| Compound | Symmetry | Case | Functional | Remark | Result | observed |
|---|---|---|---|---|---|---|
| MgIn2SiP4 | Pc | (100) surface | r2SCAN+rVV10 | may be polar | surface energy 0.92 J/m2 | - |
| SrMn3(P2O7)2 | P21/c | - | r2SCAN+U | - | formation energy -2.63 eV/atom | - |
| TiMoAl6 | Cmmm | - | r2SCAN | - | shear modulus 110 GPa; Young's modulus 259 GPa | - |
| perovskite CaNbO$_3$ | - | - | r2SCAN | - | shear modulus 83 GPa; Young's modulus 215 GPa | - |
| Mg2TaBO6 | Pnma | - | HSE06 | - | theoretical band gap 5.92 eV | - |
| La$_3$GeTe$_2$ | P$\bar{3}$m1 | - | rev-vdW-DF2 | - | formation energy -1.40 eV/atom | - |
| Cr$_4$Sb$_2$O$_9$ | C2/c | - | r2SCAN+U | - | shear modulus 73 GPa; Young's modulus 183 GPa | - |
| GaNbSi$_{22}$O$_{48}$ | C2 | - | r2SCAN+rVV10 | - | electron self-trapping energy 1.05 eV; depth of the self-trapped electron's level 2.11 eV | - |
| Ta$_2$BC | Cmcm | (010) surface | r2SCAN | - | work function 4.42 eV | - |
| Ag$_3$HgRu$_4$O$_{12}$ | C2/m | compare: mixture | BEEF-vdW against the same mixture relaxed again | - | energy in BEEF-vdW above the mixture of its competing phases 12 meV per atom | - |
| ZrPt | P4/nmm | (111) surface | r2SCAN | - | surface energy 1.55 J/m2 | - |
| Y$_3$Ni$_2$RhSb$_3$ | I$\bar{4}$m2 | neutral vacancy on the Y sublattice | r2SCAN | - | change of the net moment by a vacancy 0.00 μB | - |
| CsHf6Te2 | I4/mmm | - | r2SCAN+rVV10 | - | shear modulus 41 GPa; Young's modulus 102 GPa | - |
| CeNiCu | Pnma | - | r2SCAN | - | formation energy -0.22 eV/atom | - |
| spinel Li$_2$ZnMn$_3$O$_8$ | - | - | r2SCAN | - | net magnetic moment 0.64 μB/atom | LiZn0.5Mn1.5O4 (alloy, spinel): saturation moment per atom 0.606 μB (4.2 K) |
| Sr$_3$Lu$_2$Si$_3$O$_{12}$ | Ia$\bar{3}$d | (110) surface | r2SCAN+rVV10 | - | surface energy 2.23 J/m2 | - |